Computed values

intermetallic ScZr₂Fe (Pnma), (001) face, d_slab = 8.5 Å
functional: r2SCAN meta-GGA
vacuum work function: 3.65 eV

La2YPt4Ga3 (C222), neutral Y-on-La antisite, 30-atom cell, from the pure elements
functional: PET-OMAD-S (machine-learned potential)
remark: doubtful
defect formation energy: 0.14 eV